monolayer α-In2Se3, biaxially strained by +1%, homogeneous polarization reversal with the lattice clamped
functional: LDA
remark: not checked against measurements
switching barrier: 47.01 meV per 5-atom cell

single layer of In2S3 adopting an α-In2Se3-type lattice, biaxially strained by -2%, homogeneous polarization reversal with the lattice clamped
functional: HSE06 on r²SCAN+rVV10 geometries
remark: not checked against measurements; not at this method's own saddle
switching barrier: 24.71 meV per 5-atom cell

an α-In2Se3-type monolayer of Ga2Se3, at -4% biaxial strain, uniform polarization reversal at fixed lattice
functional: r²SCAN+rVV10
remark: not checked against measurements
switching barrier: 102.79 meV per 5-atom cell